With r2SCAN meta-GGA, we obtain for a (0001)-oriented alpha-aluminum oxide surface (R-3c) an IP of 6.6 eV.
With r2SCAN meta-GGA, we obtain for a (111) slab of Ce3HfO8 (cerium hafnium oxide) (Pm-3m) an IP of 6.5 eV.
Calculations on the (0001) surface of Sn2Sb (R-3m) with r²SCAN+rVV10 yield an IP of 5.0 eV.
Calculations on a (10-14) slab of FeInO3 (iron indium oxide) (R32) with r2SCAN meta-GGA yield an IP of 6.1 eV.
Calculations on the (102) surface of Ga4SnSb2Se (I-42m) with r²SCAN+rVV10 yield an IP of 4.8 eV.
With r²SCAN+rVV10, we obtain for the (001) surface of InSn2Sb (Pmmn) an IP of 4.2 eV.
With r2SCAN meta-GGA, we obtain for a (131)-oriented mercury(II) fluoride surface (Cmce) an IP of 8.1 eV.
Calculations on the (110) surface of Cu3PSe2S2 (Pmn21) with r²SCAN+rVV10 yield an IP of 5.0 eV.
With r2SCAN meta-GGA, we obtain for the (111) surface of Cs6MgSn8 (Pa-3) an IP of 2.5 eV.
With r2SCAN meta-GGA, we obtain for a (001)-oriented Ag2NbSbO6 surface (C2/m) an IP of 5.7 eV.
Calculations on a (110)-oriented gallium(II) selenide surface (Pnnm) with r²SCAN+rVV10 yield an IP of 6.1 eV. As measured, GaSe (phase not stated) has an ionisation energy of 5.4 eV.
Calculations on the (102) surface of LaZnPO (P4/nmm) with r2SCAN meta-GGA yield an IP of 3.9 eV.
With r²SCAN+rVV10, we obtain for a (010) slab of Cs2MgTe2 (cesium magnesium telluride) (Ibam) an IP of 3.6 eV.
With r²SCAN+rVV10, we obtain for a (103)-oriented defect stannite zinc gallium selenide surface an IP of 6.3 eV.
Calculations on a (001) slab of PbZrS3 (lead zirconium sulfide) (Pnma) with r2SCAN meta-GGA yield an IP of 5.9 eV.
Calculations on a (102) slab of LiZn2InTe4 (lithium zinc indium telluride) (I-42m) with r2SCAN meta-GGA yield an IP of 5.5 eV.